the transition state for diffusion of H into the Mo(100) surface, the most weakly bound atom of an adsorbed layer of 10.1 H atoms/nm² (8 per cell), with the others left on the surface, between its most stable site up to 2.15 Å deep and that 2.15 to 4.3 Å deep
functional: rev-vdW-DF2
height of the hydrogen atom over the uppermost atoms of the pristine surface: -4.21 Å
H–Mo nearest-neighbour distance: 1.77 Å
minimum separation between this H and the remaining H adatoms: 5.32 Å
atoms-in-molecules (AIM) charge of hydrogen: -0.47 e

interstitial H in the subsurface region of the Si/Ti-terminated C54 TiSi2(131) surface, a < b < c setting, H coverage 1.4 nm⁻², lowest-energy site at 2.15–4.3 Å depth
functional: rev-vdW-DF2
height of the hydrogen atom over the uppermost atoms of the pristine surface: -3.53 Å
H–Si nearest-neighbour distance: 1.79 Å
H–Ti nearest-neighbour distance: 1.83 Å
atoms-in-molecules (AIM) charge of hydrogen: -0.57 e